Calculated properties

crystal	system	theory	remark	result
pristine (0001) facet of α-phase Al2O3	F atom (bonded to S; F-S 1.60 Å) of intact adsorbed SF4, adsorbed at an areal density of 0.73/nm²	r2SCAN on r2SCAN+rVV10 geometries	partly dissociated, with a bond stretched by over 18%; at best metastable, as a reacted form is lower; less sure, as electrons probably drifted into a level that the hole pulls down	Bader charge on F in the core-hole state, including the charge of the hole 0.06 e; screening electrons gained by the adsorbate with the core hole (Bader count, which overstates charge transfer) 0.40
surface-fluorinated (-111)-oriented monoclinic HfO2 (fluorine areal density 18.3 nm⁻²)	surface F atom (bonded to 2 Hf; 0.3 Å below the adsorbate-free surface's top heavy atom; one of 2 alike) beside intact adsorbed SiMe3(OMe), adsorbed at an areal density of 0.76/nm²	r2SCAN on r2SCAN+rVV10 geometries	the surface is metastable, as it has a lower form; a bond of the surface opens	ground-state Bader charge of F -0.72 e; Bader charge on F in the core-hole state, including the charge of the hole -0.01 e; spread of initial-state F 1s binding-energy shifts over like sites (maximum minus minimum) 0.12 eV
clean AlN(10-10) surface	F atom (bonded to Al of the surface; the lower in binding energy of 2 such) of reacted MoF6 (split into F4Mo (on Al and N) and 2 × F (on Al)), adsorbed at an areal density of 1.08/nm²	r2SCAN on r2SCAN+rVV10 geometries	other products may be lower	ground-state Bader charge of F -0.87 e; Bader charge on F in the core-hole state, including the charge of the hole -0.01 e; screening electrons gained by the adsorbate with the core hole (Bader count, which overstates charge transfer) 0.09
clean (100) facet of the cubic polymorph of TaN (distorted structure)	F atom (bonded to C; one of 2 alike) of intact adsorbed CHF3, adsorbed at an areal density of 0.65/nm²	r2SCAN on r2SCAN+rVV10 geometries	the thin slab distorts; the surface is metastable, as it has a lower form	ground-state Bader charge of F -0.66 e
NH-terminated TiN(111) (1 ML of NH on the sites of the next N layer)	F atom (in F4S, which has no bond to the surface; bonded to S; accepting an H bond from N; one of 2 alike) of reacted SF6 (split into F4S (with no bond to the surface) and 2 × F (on Ti)), adsorbed at an areal density of 1.08/nm²	r2SCAN on r2SCAN+rVV10 geometries	an idealized termination; other products may be lower	ground-state Bader charge of F -0.66 e; spread of initial-state F 1s binding-energy shifts over like sites (maximum minus minimum) 0.84 eV
alpha-calcium fluoride	complex formed by yttrium substituting for calcium and a vacant calcium site, charge state -1	r²SCAN	-	Bader charge of one F atom 1.4 Å from the defect center -0.81 e; Bader charge of one F atom 1.5 Å from the defect center -0.81 e; F Bader charge (mean of 4 atoms, 3.0 Å from defect centre) -0.84 e; F Bader charge (mean of 4 atoms, 3.2 Å from defect centre) -0.83 e; F Bader charge (mean of 2 atoms, 4.0 Å from defect centre) -0.84 e; Bader charge of one Ca atom 4.2 Å from the defect center 1.69 e
W(110) (clean surface)	F atom (in F4W; bonded to W) of the adsorbed product of the step WF5* → WF4* + F* (earlier: WF6 dissociates at its bond to F), adsorbed at an areal density of 0.88/nm²	r2SCAN on r2SCAN+rVV10 geometries	the product may have lower forms	ground-state Bader charge of F -0.62 e; Bader charge on F in the core-hole state, including the charge of the hole 0.01 e; screening electrons gained by the adsorbate with the core hole (Bader count, which overstates charge transfer) 0.79
clean wurtzite ZnO(10-10)	F atom (bonded to 2 Zn of the surface) of the adsorbed product of the step WF6 → WF5* + F*, adsorbed at an areal density of 0.75/nm²	r2SCAN on r2SCAN+rVV10 geometries	the product may have lower forms	ground-state Bader charge of F -0.74 e; Bader charge on F in the core-hole state, including the charge of the hole -0.01 e; screening electrons gained by the adsorbate with the core hole (Bader count, which overstates charge transfer) 0.23
Ge(100)-2×1 surface saturated with H–Ge–Ge–OH dimers, all oriented the same way within a row	F atom (bonded to Ge of the surface; F-surface Ge 1.74 Å) of reacted ClF3 (split into ClF (with no bond to the surface) and 2 × F (on Ge)), adsorbed at an areal density of 0.78/nm²	r2SCAN on r2SCAN+rVV10 geometries	other products may be lower	ground-state Bader charge of F -0.70 e; Bader charge on F in the core-hole state, including the charge of the hole 0.01 e; screening electrons gained by the adsorbate with the core hole (Bader count, which overstates charge transfer) 0.30
H–Si(111) (one Si–H bond per top-layer atom)	F atom (bonded to Ta; F-Ta 1.88 Å; one of 4 alike) of intact adsorbed TaF5, adsorbed at an areal density of 0.87/nm²	r2SCAN on r2SCAN+rVV10 geometries	-	ground-state Bader charge of F -0.65 e; Bader charge on F in the core-hole state, including the charge of the hole 0.05 e; screening electrons gained by the adsorbate with the core hole (Bader count, which overstates charge transfer) 0.12
Co(0001) (clean surface)	F atom (in F5W; bonded to W, and to Co of the surface; F-W 1.95 Å, F-surface Co 2.14 Å; one of 2 alike) of the adsorbed product of the step WF6 → WF5* + F*, adsorbed at an areal density of 1.19/nm²	r2SCAN on r2SCAN+rVV10 geometries	the product may have lower forms	ground-state Bader charge of F -0.66 e; Bader charge on F in the core-hole state, including the charge of the hole -0.02 e; screening electrons gained by the adsorbate with the core hole (Bader count, which overstates charge transfer) 0.68
an extra F atom in amorphous Ti47N33O20	in one cell, at the most stable site, with nearby atoms Ti 1.95, Ti 2.02, O 2.51 Å away	r²SCAN	a most stable site has a host atom moved to another place, and a lower one may have been missed; a learned potential made the glass	Bader charge on F -0.77 e; approximate partial atomic volume of fluorine 2.7 Å3; F-induced change in total cell magnetization 0.04 μB; greatest distance moved by a host atom (one of the oxygen atoms) 1.66 angstrom